compound; symmetry; case; method; remark; result
ordered Ge0.25Si0.75O2; C2, no. 5; +2.4% biaxial strain parallel to (001); HSE06@PBE; -; computed lowest direct band-gap energy E_dir 6.750 eV
Hg2STe; P3m1; -; DFT (PBE); -; "arithmetic mean of the Voigt and Reuss shear moduli 11.33 GPa; VRH-averaged elastic modulus E 30.98 GPa; stiffness matrix element C11 53.42 GPa; stiffness matrix element C12 33.11 GPa; stiffness matrix element C13 26.73 GPa; stiffness matrix element C33 70.34 GPa"
CdHgZn2S4; P1; Cm order with 46% unlike pairs; Stillinger-Weber (force field); -; volume 22.2 Å³/atom
Cd2GeZnSe4; Amm2, no. 38; 6 GPa; DFT (PBEsol); -; electronic DOS in a window of about ±0.2 eV centered on the Fermi energy 0.149 states/eV per atom
WNbCSi; R3m, no. 160; +3.6% biaxial strain parallel to (0001); DFT (r2SCAN); -; volume 14.0 Å³/atom
RbAu3Se2; P-3m1, no. 164; +1.2% biaxial strain parallel to (0001); GLLB-SC; -; computed energy band gap 2.75 eV
ZrTiNb2N4; R3m; +1% biaxial strain in the (0001) plane; DFT (PBEsol); -; volume 10.6 Å³/atom
NiAs-type RhBi; P63/mmc, no. 194; -; DFT (PBEsol); -; "electronic DOS in a window of about ±0.2 eV centered on the Fermi energy 0.612 states/eV per atom; ⟨v_F⟩ 6.320 10⁵ m/s; unscreened plasma energy averaged over polarisation directions 6.281 eV; ab-plane unscreened plasma frequency 6.629 eV; ω_p ∥ c 5.519 eV; orientation-averaged ρλ product 9.203 10⁻¹⁶ Ω m²"
Ru5Rh; P-3m1; +1.2% biaxial strain in the (0001) plane; DFT (PBE); -; computed energy band gap 0.00 eV
MnFeNi6; P4/mmm; +2.4% uniaxial strain along [001]; DFT (PBE); -; volume 11.3 Å³/atom
ordered Mg0.2Zn0.8O; R3m, no. 160; -; DFT-LDA; -; directionally averaged hole effective mass (harmonic mean) 0.488 mₑ
LaLuAl2O6; P-3m1, no. 164; -; MACE-MPA-0+D3(BJ) (machine-learned potential); without LO-TO splitting; highest optical phonon frequency at Γ 843 cm⁻¹
SrAuSi3; I4mm, no. 107; +1.5% biaxial strain parallel to (001); DFT (PBEsol); -; lowest zone-center optical phonon frequency (negative if imaginary) 100.9 cm⁻¹
CdGeAs2; Cm, no. 8; -; DFT (r2SCAN); -; electronic DOS in a window of about ±0.4 eV centered on the Fermi energy 0.253 states/eV per atom
Sn; Fm-3m, no. 225; -; DFT-LDA; -; "electronic DOS in a window of about ±0.2 eV centered on the Fermi energy 0.512 states/eV per atom; ⟨v_F⟩ 15.53 10⁵ m/s"
PdFeCo3Ni3; P4mm, no. 99; -; DFT-LDA; -; magnetic moment 1.24 Bohr magnetons per atom
Pb9Si; R3m, no. 160; -; PET-OMAD-S (machine-learned potential); -; compression modulus 31 GPa
ZrSSe; -; 2D sheet, isotropic in-plane strain of +3%; GFN1-xTB (tight binding); -; computed energy band gap 0.83 eV
NbWS2Se2; P3m1, no. 156; (0001) in-plane biaxial strain of +3%, no out-of-plane cell relaxation; GFN1-xTB (tight binding); -; computed energy band gap 0.00 eV
Ag3Cu3Sn2; Pm; -1.6% uniaxial strain along [001]; DFT (PBEsol); -; "longest Sn–neighbour distance in the first coordination sphere 3.016 angstrom; mean ε_trans 0.596 %"
Zr2Pb4C3Ge3; P3m1; -; DFT (r2SCAN); -; "calculated density 7.673 g/cm³; mean NN distance 2.514 angstrom; cell parameter a 3.571 angstrom; unit-cell parameter c 24.79 angstrom; mean distance between the Zr site and its first-shell neighbors 2.168 angstrom"
AlAs; -; -1.6% biaxial strain parallel to (110); RPBE; -; "directionally averaged hole effective mass (harmonic mean) 0.230 mₑ; strain-induced change in total energy 5.612 meV atom⁻¹; mean in-plane stress σ_∥ (positive = tensile) -2.325 GPa"
InGa5N6; R3, no. 146; -; DFT (PBE); -; computed energy band gap 1.20 eV
ThRu2Ga2; I4/mmm, no. 139; -; DFT (PBEsol); -; volume 17.8 Å³/atom
YInGa4N6; Cm; -; GFN1-xTB (tight binding); -; compression modulus 93 GPa
ordered SnS1.5Se0.5; Cm, no. 8; -; PET-OMAD-S+D3(BJ) (machine-learned potential); -; volume 21.7 Å³/atom
BaAg2Se2; I4/mmm, no. 139; +2% biaxial strain parallel to (001); SevenNet-0 (machine-learned potential); -; volume 25.9 Å³/atom
rutile-type CaBr2; P42/mnm, no. 136; -2% uniaxial deformation along [110]; DFT (PBEsol); -; "directionally averaged hole effective mass (harmonic mean) 1.579 mₑ; strain-induced change in total energy 2.085 meV atom⁻¹; uniaxial normal stress (compression negative) -0.977 GPa"
Ag3Au3Sn2; R3m, no. 160; -; DFT (PBE); -; volume 19.8 Å³/atom
AlWN2; P-6m2; on the lattice of VWN2; DFT (r2SCAN); -; "mean NN distance 2.116 angstrom; average of the 6 shortest interatomic distances from the Al site 2.077 angstrom"
PtPdGe; I-4m2, no. 119; -; DFT (PBEsol); -; "ρ_0λ within the basal plane 17.59 10⁻¹⁶ Ω m²; ρ × λ parallel to the c axis 6.541 10⁻¹⁶ Ω m²"
HgGaS2Cl; P2/m, no. 10; -; MACE-MPA-0 (machine-learned potential); -; volume 24.9 Å³/atom